Computed values

a-SiO₂ with a surface OH coverage of 4.1 per nm², bis(cyclopentadienyl)ruthenium adsorbed on a full inhibitor layer of butylphosphonic acid (bound by BuPO3H2 + OH* → PC4H10O3* + H2O; 3.4 per nm²), less one molecule per cell,, 1.45 nm² supercell; transition-state theory on rev-vdW-DF2//r²SCAN+rVV10 (remark: not checked against measurements; one patch of a glass that a learned potential made; the slab has a lower form; with estimated vibrations); Arrhenius Ea for molecular desorption at 250 °C: 0.75 eV; lg(k_des/s⁻¹), molecular desorption, T = 150 °C: 7.3; lg(k_des/s⁻¹), molecular desorption, T = 250 °C: 9.1; lg(k_des/s⁻¹), molecular desorption, T = 350 °C: 10.2
wurtzite GaN doped with 8.33% Lu on the cation sites, (0001) thin film under +1% biaxial strain, one quasirandom Ga₄₄Lu₄N₄₈ supercell; HSE06 on r²SCAN+rVV10 geometries (remark: this method missed its lab check); calculated electronic band gap (counting any defect levels): 3.11 eV
(11-20) 180° domain wall in wurtzite Al₀.₈₃₃Sc₀.₀₈₃B₀.₀₈₃N, armchair domain wall, single random-alloy snapshot (240 sites); HSE06 on r²SCAN+rVV10 geometries (remark: not checked against measurements); wall energy: 236 mJ/m²; average activation energy per unit wall area for moving a flat domain wall by one step: 227 mJ/m²
α-Al2O3 (R-3c), P on O's site, net spin 0 μB at charge +7 and 1 μB at charge +6; DD-r²SCAN (remark: it has rearranged away from the named sites; one charge is never the lowest (negative U); the same atoms are lower as another defect; an unsure charge correction; such values missed their lab check); Franck–Condon energy EFC in final charge state +7, from the ground-state geometry of initial charge state +6: 1.93 eV; HR factor, q = +7, starting at the q = +6 geometry: 34; energy of the effective phonon mode at charge +7, 1D configuration coordinate for the +7/+6 transition: 50 meV; Franck–Condon energy EFC in final charge state +6, from the ground-state geometry of initial charge state +7: 1.73 eV; HR factor, q = +6, starting at the q = +7 geometry: 32; energy of the effective phonon mode at charge +6, 1D configuration coordinate for the +7/+6 transition: 46 meV
ligand-exchange pathway from MoO₂F₂ + Al(CH₃)₂Cl to MoO₂ClF + Al(CH₃)₂F in the gas phase; ωB97X-D3(BJ); length of the newly formed Mo–Cl bond in the first product: 2.24 Å; Mayer bond index for the Mo-Cl bond formed in the first product: 0.99; q_Mo (Hirshfeld, product 1): 0.99 e; Al-F bond length in the second product (bond formed by the reaction): 1.67 Å; Mayer bond order (MBO) of the newly formed Al–F bond in the second product: 1.06; Hirshfeld partial charge q(Al) in the second product: 0.65 e
Gd-doped polar orthorhombic Hf₀.₅Zr₀.₅O₂ (Pca2₁) with Gd on 6.25% of cation sites and charge-compensating vacancies on 1.56% of O sites, (001)-oriented film at +3% epitaxial strain, biaxial, one Hf₁₅Zr₁₅Gd₂O₆₃ special quasirandom structure, uniform switching through the t-phase; PBEsol (remark: not checked against measurements; the tetragonal structure is no minimum here, so the path may pass by others); ΔE(reversed − initial), same dopant site occupancy: 16.2 meV per formula unit; spontaneous polarisation along c, taken as half the switched charge: 37.4 μC cm⁻²
reaction Ir(EtCp)(cod)(g) + AlH(CH3)2(g) → IrAl(s) + 17/7 cyclo[C(CCH2)CHCHCHCH](g) + 47/7 H2(g), cod: 1,5-cyclooctadiene; ωB97M-V with measured sublimation enthalpies and rev-vdW-DF2's formation energy of the solid (remark: this method missed its lab check); ΔH_rxn(298 K): 5.83 eV
hydrogenated amorphous silicon carbonitride (SiCN:H) with 39% H (modelled as Si36N22C28H54), one NO molecule; rev-vdW-DF2 on r²SCAN+rVV10 geometries (remark: not checked against measurements; the glass is a bond-switching model; the search can miss sites where the gas takes an electron or reacts; in some cells the barrier is only a lower bound for its path, or the top is approximate, as no saddle converged); gas permeation barrier, taken as the maximum insertion energy along the easiest path through the glass with respect to the free gas (median of 5 supercells): 0.26 eV; 5-cell median of the bottleneck energy on the easiest diffusion path through the glass, relative to the most stable site: 0.55 eV
the aqueous conversion of [Ni(C3H2O4)2(H2O)2]²⁻ (octahedral, triplet, ligand bound by 4 carboxyl O) to [Ni(C3H2O4)2]²⁻ (square planar, singlet, ligand bound by 4 carboxyl O), balanced by liquid water; ligand, in any protonation state: malonate; PBE0-D3(BJ)/SMD//B3LYP-D4 with no outer waters (remark: not checked against measurements); ΔG⦵ at 25 °C: 59.9 kJ/mol
bimolecular surface reaction of WOCl₄ and AlH₂ adsorbates to WOCl₃ and AlH₂Cl adsorbates on the (110) face of tungsten; harmonic transition-state theory on r²SCAN+rVV10//rev-vdW-DF2 (remark: the same calculation in rev-vdW-DF2 missed its lab check on barriers; close to its periodic image, so may depend on the cell's size; the barrier may be far too high, as the path may not begin at the reactant's lowest pose; only an estimate, as no saddle converged); lg(kf/s⁻¹) at 200 °C, site-normalised, unit coverages: 5.4; lg(kf/s⁻¹) at 300 °C, site-normalised, unit coverages: 6.8; lg(kf/s⁻¹) at 400 °C, site-normalised, unit coverages: 7.8; log₁₀(k_−1/s⁻¹), reverse step, per site with θ = 1 for each reacting adsorbate, T = 300 °C: -4.8
silicon (100) surface in the 2×1 reconstruction with one chlorine atom bonded to each dimer atom, surface Si atom (bonded to Cl and 3 Si; 1.9 Å below the adsorbate-free surface's top heavy atom) beside reacted Zr(NMe2)4 (split into C6H18ClN3Zr (with Cl from the slab, with no bond to the surface) and C2H6N (on Si)), 0.85 nm⁻² coverage; r²SCAN ΔSCF on r²SCAN+rVV10 geometries (remark: its lab check passed, but had no case like this; other products may be lower; less sure, as electrons probably drifted into a level that the hole pulls down); Si 2p3/2 BE (vs. E_vac of the adsorbate-free surface, one-point calibration to experiment): 105.90 eV; silicon 2p3/2 core-electron binding energy shift (ΔCEBE) from the same level in the substrate: 0.97 eV; final-state contribution to the Si 2p3/2 core-level shift relative to the substrate peak: 0.23 eV
Gd-doped polar orthorhombic HfO₂ (Pca2₁) with Gd on 6.25% of cation sites and charge-compensating vacancies on 1.56% of O sites, zero stress, one Hf₃₀Gd₂O₆₃ special quasirandom structure (SQS); PBEsol (remark: not checked against measurements); unit-cell parameter a: 5.247 Å; b: 5.036 Å; unit-cell dimension along the c axis: 5.074 Å
low-density a-InGaZnO₄ (ρ = 5.24 g/cm³), Ga atom (bonded to 4 O at 1.80 to 1.90 Å) (the lower in coupling of 2 such), sample 5, generated by quenching, no defect introduced; r2SCAN (remark: such values missed their lab check; a learned potential made the glass); C_Q (e²qQ/h) of ⁷¹Ga: -13.5 MHz; asymmetry parameter of the nuclear quadrupole interaction: 0.68
the gas-phase dissociative ionization e⁻ + InMe2(vinyl) → InMe2 + C2H3⁺ + 2 e⁻; ωB97M-V//ωB97X-D3(BJ) (remark: not checked against measurements); thermochemical reaction threshold ΔE(0 K): 11.55 eV
an N vacancy near the interface of Si3N4 on the polar faces of Al0.25Ga0.75N, 5.9 Å into the Al0.25Ga0.75N from interface 2, the N face, (000-1), of Al0.25Ga0.75N against Si3N4, total charge +2, reaction: H in the N vacancy → the vacancy + H on a nearby anion; r²SCAN + harmonic transition-state theory (remark: one path at one site in one model; only H's modes are counted; no tunnelling; not checked against measurements); ratio of forward rate constants for H and D, kf(H)/kf(D), at 125 °C: 1.1; ratio of forward rate constants for H and D, kf(H)/kf(D), at 400 °C: 1.3; deuterium kinetic isotope effect (kH/kD) for the backward reaction at 125 °C: 4.3; deuterium kinetic isotope effect (kH/kD) for the backward reaction at 400 °C: 2.5
CC(O)O on the (111) surface of copper; rev-vdW-DF2 (remark: this method missed its lab check); energy of formation from CH₄(g), H₂O(g) and H₂(g): 5.30 eV
bulk ZrF₄ crystal (C2/c), etch reaction ZrF4(s) + 4 H2(g) → ZrH4(g) + 4 HF(g); RPBE//r²SCAN+rVV10 (remark: only r2SCAN+rVV10 has a lab check's verdict); net reaction energy per atom removed: 9.50 eV
rutile germanium dioxide, point defect Mo_Ge, most stable configuration of each charge state; HSE06 (remark: the supercell may bias an open shell's anisotropy; not checked against measurements); P_min (q = 0), lowest principal value of the elastic dipole tensor Pij (P > 0 for expansion): 7.3 eV; intermediate eigenvalue of the elastic dipole tensor in charge state 0 (positive for lattice expansion): 9.9 eV; P1 in the 0 charge state (elastic dipole principal values ordered P1 ≥ P2 ≥ P3, positive for dilatation of the crystal): 16.0 eV
V_O defect in the interface region of a-SiO₂ on a-InGaZnO₄, interface model 2, site in the amorphous SiO₂ film, 0.4 Å off interface 1, bonds to 2 indium and 1 silicon; r2SCAN (remark: one site in one model; includes a wider rearrangement of the stack; the same calculation in HSE06 missed its lab check); effective correlation energy U (negative for negative-U behavior), charge state +1: -0.22 eV
β-Si₃N₄(0001) surface with 6.0 NH₂ groups and 6.0 NH groups per nm², etch step (*N)2(*NH)Si(OH) + HF(g) + H2O(g) → (*N)2(*NH)SiF + H2O(g) + H2O(g) (HF replacing OH, with H2O as the proton's relay), 1.50 nm² surface cell; HSE06-D3(BJ)//r²SCAN+rVV10; calculated electronic band gap of the thin slab prior to the step, with surface states included: 4.39 eV; position of the slab's highest filled level prior to reaction, with the vacuum level set to zero: -5.08 eV; energy of the lowest unoccupied state of the initial slab, referenced to vacuum: -0.69 eV; calculated electronic gap of the thin product slab (surface states included, no gas-phase products present): 4.30 eV; top of the slab's occupied states relative to vacuum at the end of the step, with any evolved gas removed: -5.04 eV; E_LUMO of the reacted slab (E_vac = 0, any gas product removed): -0.74 eV
Ru(cyclo[CCHCHCHCH]) adsorbed on Ru(10-11); rev-vdW-DF2 (remark: this method missed its lab check); formation energy referenced to solid Ru and gas-phase CH₄ and H₂: 4.81 eV
TiO₂ in its rutile form, pseudomorphic (001) layer on RhO₂, P42/mnm symmetry; HSE06 on r²SCAN+rVV10 geometries (remark: not checked against measurements); calculated electronic band gap: 3.47 eV
aqueous Ga-P scission with HCl as the etching species (GaCl₂(H₂O)-PH₂ cluster for GaP), reactants plus 3 explicit H2O, preformed etchant complex conc. 1 M, incoming group attaches to the metal first; ωB97M-V/C-PCM//B3LYP-D4 (remark: this method missed its lab check; the metal has fewer neighbors than in many solids, so may react far more easily than its film; the metal may hold too few waters; ωB97M-V's barriers on metals are below measured ones); Δ‡G at 25 °C (greatest increase from the reactants or any preceding local minimum): 35.0 kJ/mol; decadic logarithm of the Eyring–Polanyi rate per bond in s⁻¹ at 25 °C with the pre-formed etchant complex at 1 mol dm⁻³: 6.7
neutral Sr atom interacting with a neutral Rh atom in vacuum, lowest-energy state found, with respect to the isolated atoms; scalar-relativistic MP2 (remark: not checked against measurements); interaction energy at a separation of 0.45 Å: 3486.1 eV; interaction energy at a separation of 0.5 Å: 2501.8 eV; interaction energy at a separation of 0.6 Å: 1401.4 eV; interaction energy at a separation of 0.7 Å: 841.7 eV; interaction energy at a separation of 0.8 Å: 513.6 eV; interaction energy at a separation of 0.9 Å: 309.2 eV